DFT results

r²SCAN+U+rVV10 shifted to the HSE06 gap gives β-titanium trichloride [P63/mcm] a calculated onset–gap separation (E_onset − E_gap) of 1.48 eV, a direct-transition absorption onset at α = 10 × 10⁴ cm⁻¹ of 4.05 eV, a coefficient of direct absorption for 589 nm light of 0.00 per μm and an ideal solar cell efficiency for a 0.5 μm thick absorber with direct absorption only of 2.0 %.